Calculated properties

β-Si3N4(0001) with respective NH2 and NH surface densities of 6.0 and 6.0 nm⁻², reaction Al-N-H* + TiCl4 → Al-N-TiCl3* + HCl (next cycle's ligand exchange; following N-H* + AlMe3 → N-AlMe2* + CH4 and then N-AlMe2* + NH3 → N-AlMe(NH2)* + CH4 and then N-AlMe(NH2)* + NH3 → N-Al(NH2)2* + CH4; the grafted Al is bonded to one N and two NH2 of the surface), A_cell = 1.50 nm²
functional: transition-state theory on r2SCAN+rVV10
remark: this method missed its lab check on barriers; the products lie above the transition state
log10(k_f/s⁻¹) at 100 °C starting from the adsorbed pre-reaction complex: -2.7
log10(k_f/s⁻¹) at 200 °C starting from the adsorbed pre-reaction complex: 0.6
log10(k_f/s⁻¹) at 300 °C starting from the adsorbed pre-reaction complex: 2.7
log10(k_f/s⁻¹) at 400 °C starting from the adsorbed pre-reaction complex: 4.2